- gas-phase ion-pair formation e⁻ + i-C3F7I → CF3CFI⁻ + CF3⁺ + e⁻, parent molecule: heptafluoro-2-iodopropane: PBE0-D3(BJ)//ωB97X-D3(BJ) (remark: not checked against measurements) thermochemical reaction threshold ΔE(0 K) 10.49 eV
- F on O's site in amorphous In-Zn oxide (In:Zn = 1:3), at an O site originally bonded to Zn at 1.92 Å, Zn at 1.96 Å, Zn at 1.99 Å, Zn at 2.02 Å, Fermi level at the conduction band minimum, against ½F2 and ½O2: DFT (r2SCAN) (remark: a learned potential made the glass; not checked against measurements; one site in one model; in a larger cell the conduction band may take its electrons; includes a lasting rearrangement of the glass) E^f (q = -1) 1.32 eV
- MgO [Fm-3m, No. 225], defect pair of sodium on the magnesium site and a magnesium monovacancy (NaMg–VMg), charge-state-specific ground-state geometry: DD-r2SCAN (remark: not checked against measurements) acceptor ionization energy (0/1-) 1.76 eV, rate of change with pressure of ET − EV for the (0/-1) level 1 meV/GPa, pressure coefficient of the (0/-1) transition level relative to the conduction band, as depth below the CBM 64 meV/GPa
- gas-phase reaction SbH2(NEt2) → SbH + HNEt2: transition-state theory on r2SCAN-D4//PBE0-D3(BJ) (remark: not checked against measurements; the products need a change of spin) base-10 logarithm of the high-pressure limiting rate constant (in s⁻¹) at 200 °C -3.3, base-10 logarithm of the high-pressure limiting rate constant (in s⁻¹) at 300 °C -0.4, base-10 logarithm of the high-pressure limiting rate constant (in s⁻¹) at 400 °C 1.7
- (101) face of alpha-cristobalite SiO2 carrying 4.9 hydroxyls per square nanometre as single silanols, V atom (in Cl2OV; bonded to O and 2 Cl, and to O of the surface) of the adsorbed product of the step O-H* + VOCl3 → O-VOCl2* + HCl, surface concentration Γ = 0.61 nm⁻²: HSE06 ΔSCF on r2SCAN+rVV10 geometries (remark: not checked against measurements; the product may have lower forms; less sure, as electrons probably drifted into a level that the hole pulls down; less sure for a transition metal in a compound) V 2p3/2 XPS peak shift on the binding-energy scale (zero at V bonded to O and 3 Cl in gas-phase VOCl3) -0.50 eV
- Si3N4(0001) (β phase, NH2: 6.0 nm⁻², NH: 6.0 nm⁻²), Cl atom (bonded to Si; one of 2 alike) of intact adsorbed SiCl4, surface concentration Γ = 0.67 nm⁻²: r2SCAN+rVV10 internuclear distance of the chlorine-silicon bond 2.07 Å, vertical position with respect to the top non-H surface atom prior to adsorption 3.0 Å
- Janus 2H MoSSe monolayer (no substrate) with substitutional Se_Mo: hybrid DFT (HSE06) (remark: not checked against measurements) formation energy when neutral (from solid Se and bcc Mo) 6.39 eV
- gaseous TaF4(NCO)⁺, doublet, cation of: tetrafluoro(isocyanato)tantalum: ωB97X-D3(BJ) ZPE correction 0.572 eV, lowest harmonic frequency 39 cm^-1, ω_max (harmonic) 1964 cm^-1
- pristine rutile TiO2(110), etch step *OH + *OH → *O + H2O(g) (H2O forming from OH and a neighbouring OH; once the site has reacted with 2 HBr), in-plane supercell area: 1.15 nm2: rev-vdW-DF2//r2SCAN+rVV10 (remark: not checked against measurements; sensitive to the slab's thickness; the initial surface may have a lower form) reaction barrier 1.30 eV, ETS − E_products(ads) 0.88 eV
- gaseous RuBr2(CO)2, name: dibromodicarbonylruthenium: ωB97M-V//ωB97X-D3(BJ) energy change on structural relaxation of the anion after vertical electron attachment -1.11 eV
- a-SrTiO3, reaction Sr-O + H2O → Sr-OH + H-O of one molecule with one Sr-O bond, one site picked for a low TS, d(Sr–O) = 2.76 Å, CN(attacked Sr) = 7 O, CN(leaving O) = 2 Ti + 2 Sr, angles to the bond at O = 93°, 95°, 135°: rev-vdW-DF2 on r2SCAN+rVV10 geometries (remark: barely checked against measurements; a learned potential made the glass; other bonds change too; probably about 0.2 eV too low, to judge by coupled cluster on molecules; the search is unsure in glasses with a metal; the attacked bond doesn't fully break) TS energy (relative to the isolated molecule and bare glass) -0.56 eV, activation energy relative to the molecule's lowest-energy state next to the bond 0.24 eV
- cubic Y2O3 [Ia-3], vanadium (V, which isn't a vacancy) on Y's site, on the 24d site with 6 O neighbours at a mean 2.28 Å: hybrid DFT (HSE06) (remark: less sure for a partly filled d or f shell; the host's gap may be too narrow; this method missed its lab check) (2+/1+) level relative to the valence band maximum 2.00 eV, (2+/1+) level's depth below the conduction band minimum 3.65 eV, (1+/0) level relative to the valence band maximum 2.65 eV, donor ionization energy (1+/0) 3.00 eV, acceptor ionization energy (0/1-) 4.29 eV, (0/1-) level's depth below the conduction band minimum 1.37 eV
- HfZrO4 [Pc, No. 7], defect pair of aluminum on the zirconium site and an oxygen monovacancy (AlZr–VO), polar orthorhombic phase, Hf and Zr in alternate (001) planes, charge +2, spin 1/2, on the O site with 2 Hf and 2 Zr at a mean 2.19 Å, about C1 symmetry, nucleus: Hf with 6 O at 2.00 to 2.21 Å, 3.26 Å from the atom with the most spin: DD-PBE0 on HSE06 geometries (remark: the isotropic part lacks core polarization) ¹⁷⁷Hf isotropic hyperfine parameter a_iso -4.04 MHz, ¹⁷⁷Hf anisotropic hyperfine parameter b (A∥ = a + 2b) -0.19 MHz
- aqueous [PO3(OH)]²⁻ ion, tetrahedral geometry, singlet state: ωB97M-V/SMD//B3LYP-D4 with 12 explicit outer waters average net IAO charge on all outer waters combined -0.61 e
- diamond cubic Si [Fd-3m, No. 227], interstitial titanium (Ti_i): hybrid DFT (HSE06) minimum Ti–Si interatomic distance in charge state +2 2.47 Å, minimum Ti–Si interatomic distance in charge state +1 2.46 Å, minimum Ti–Si interatomic distance in charge state 0 2.43 Å
- gaseous Re(NH2), name: amidorhenium: CCSD(T)//ωB97X-D3(BJ) (remark: not checked against measurements) vertical IE 7.22 eV, adiabatic ionisation energy 7.20 eV, VEA 0.63 eV
- beta-Ga2O3 [C2/m], Sc on Ga's site, charge 0, on the Ga site with 6 O at 1.94 to 2.07 Å, atom: Ga with 6 O at 1.95 to 2.07 Å, 4.6 Å from the defect: HSE06 ΔSCF on r2SCAN geometries (remark: such values missed their lab check, which had only other elements) Ga 2p core-level shift relative to the same site in the perfect crystal 0.03 eV, ΔEB(Ga 2p) relative to the perfect-crystal Ga site average -0.01 eV
- aqueous [AgCl3(H2O)]²⁻ ion, tetrahedral geometry, singlet state: B3LYP-D4/C-PCM with 12 explicit outer waters average Ag–Cl bond length 2.642 Å, average Ag–OH₂ bond length 2.569 Å, no. of H-bonds donated to outer H₂O 1, nHB accepted from outer-shell waters 8
- the reaction iPr-amd* → CH3CH(CH3)NCCH3* + CH3CH(CH3)N* on Ni/Si-terminated NiSi(111), iPr-amd: N,N'-diisopropylacetamidinate: harmonic transition-state theory on rev-vdW-DF2 (remark: this method missed its lab check on barriers) decadic logarithm of the forward rate coefficient in s⁻¹ at 200 °C 8.0, decadic logarithm of the forward rate coefficient in s⁻¹ at 300 °C 8.9, decadic logarithm of the forward rate coefficient in s⁻¹ at 400 °C 9.5, log10 of the site-normalized backward rate constant in s⁻¹ at unit coverages, 300 °C 1.6
- W(110) (clean surface), surface W atom (bonded to H and 10 W, and to C of the adsorbate; level with the adsorbate-free surface's top heavy atom; one of 2 alike) beside reacted ZnEt2 (split into C2H5Zn (on W) and C2H5 (on W)), surface concentration Γ = 0.88 nm⁻²: RPBE ΔSCF on r2SCAN+rVV10 geometries (remark: its lab check passed, but had no case like this; other products may be lower) binding energy Eb of the tungsten 4f7/2 level with respect to the Fermi energy after calibration to one experimental line 31.24 eV, EB(W 4f7/2) − EB(substrate W 4f7/2) -0.16 eV
- the reaction Ru(PF2)2(PF3)2* → Ru(PF2)(PF3)2* + PF2* on Ru(0001): harmonic transition-state theory on optB88-vdW//rev-vdW-DF2 (remark: the same calculation in rev-vdW-DF2 missed its lab check on barriers) decadic logarithm of the forward rate coefficient in s⁻¹ at 200 °C 10.0, decadic logarithm of the forward rate coefficient in s⁻¹ at 300 °C 10.5, decadic logarithm of the forward rate coefficient in s⁻¹ at 400 °C 10.8, log10 of the site-normalized backward rate constant in s⁻¹ at unit coverages, 300 °C 10.9
- bare Mo(110) slab, diethylzinc adsorbed, 1.12 nm² periodic slab model: r2SCAN+rVV10 shortest distance from the molecule's Zn to the surface's Mo 2.58 Å, shortest distance from the molecule's C to the surface's Mo 2.37 Å, largest Zn-C bond stretch on adsorption 15 %, net Bader charge of the adsorbed molecule -0.44 e
- Si–Ge bond cleavage in Si(GeH3)(OH)2-GeH3 (SiGe cluster model) by HF2⁻ and NH4⁺ in aqueous solution, associative route in 1 M pre-associated etchant with 3 extra explicit solvent waters: ωB97M-V/C-PCM//B3LYP-D4 (remark: this method missed its lab check) reactant-complex free energy at 25 °C, referenced to the free reactants 16.9 kJ/mol, ΔG‡(TS1) vs. separated reactants (Si–F formation, 25 °C) 48.7 kJ/mol, Gibbs free energy of the first intermediate (adduct) relative to the separated reactants at 25 °C 34.5 kJ/mol, Gibbs energy at 25 °C of the second transition state, where the silicon–germanium bond breaks, referenced to infinitely separated reactants 38.0 kJ/mol, ΔG of the second intermediate vs. separated reactants (bond broken, new group bound to the center, 25 °C) 22.6 kJ/mol, Gibbs free energy of TS3 (3 H transfers) relative to the separated reactants at 25 °C 31.3 kJ/mol
- single F atom adsorbed on clean AlN(10-10): DFT (PBEsol) (remark: the same calculation in r2SCAN+rVV10 missed its lab check on barriers) hopping diffusion barrier along the second easiest direction 2.834 eV
- clean amorphous InGaZnO4, surface O atom (bonded to 2 Ga, and to Si of the adsorbate; 0.4 Å below the adsorbate-free surface's top heavy atom) beside reacted SiMe3Cl (split into C3H9Si (on O) and Cl (on Zn)), surface concentration Γ = 0.86 nm⁻²: r2SCAN+rVV10 (remark: one small patch, and a learned potential made the glass; other products may be lower) shortest O–Ga bond 1.92 Å, longest O–Ga bond length 1.94 Å, r(O_surf–Si_ads) 1.70 Å
- wurtzite GaN [P63mc, No. 186], defect pair of boron on the gallium site and a nitrogen self-interstitial (B_Ga–N_i), charge +2, spin 1/2, about Cs symmetry, nucleus: Ga with 4 N at 1.91 to 1.94 Å, 4.05 Å from the atom with the most spin: r2SCAN on HSE06 geometries (remark: the isotropic part lacks core polarization; in a test radical the isotropic part was over 25% off the all-electron value) A_iso(⁶⁹Ga) 20.2 MHz, ⁶⁹Ga anisotropic hyperfine parameter b (A∥ = a + 2b) 2.26 MHz
- WSe2/MoSe2/WSe2 trilayer with AbA CaC AcA stacking (bottom to top), bottom-up stacking notation, uppercase anions, strained into a commensurate 1×1 cell: HSE06 on r2SCAN+rVV10 geometries (remark: not checked against measurements) E_VBM(Γ) − E_vac (top side) -5.384 eV, VBM weight on layer 1 from the bottom 31 %, VBM weight on layer 2 from the bottom 49 %, VBM weight on layer 3 from the bottom 20 %, conduction band edge at K with respect to the vacuum level above the slab -3.786 eV, layer-resolved CBM weight (layer 1, numbered bottom to top) 0.00 %
- H2O adsorbed on OH-terminated amorphous HfO2 (6.7 OH nm⁻²), adsorbed without dissociation, 0.84/nm²: r2SCAN+rVV10 (remark: one small patch, and a learned potential made the glass) sum of the net atomic Bader charges over the adsorbate 0.01 e, adsorption-induced change in vacuum level, ΔE_vac -0.30 eV
- IrCl(CO)3 + Si → Ir(CO)3 + SiCl reaction with all species adsorbed on Ir(111): r2SCAN+rVV10//rev-vdW-DF2 (remark: the same calculation in rev-vdW-DF2 missed its lab check) E_act vs. separately adsorbed reactants 0.55 eV
- gas-phase ion-pair formation e⁻ + SbMe2(NHMe) → SbMe(NHMe)⁺ + CH3⁻ + e⁻: PBE0-D3(BJ)//ωB97X-D3(BJ) (remark: not checked against measurements) thermochemical reaction threshold ΔE(0 K) 9.02 eV
- diffusion of the Ru vacancy along the coincidence interface of RuAl(110) with Ti(0001), CSL-type match of 10:18 surface cells, in-plane rotation 5.3°, Ti strain -2.2% and -4.2%: RPBE (remark: the same calculation in r2SCAN missed its lab check; an idealized interface) defect formation energy at the boundary minus that of the same defect in bulk RuAl -0.15 eV
- VO + Cl⁺ + 2e⁻ channel in the electron ionization of gas-phase VOCl: r2SCAN-D4//ωB97X-D3(BJ) (remark: not checked against measurements) thermochemical reaction threshold ΔE(0 K) 17.30 eV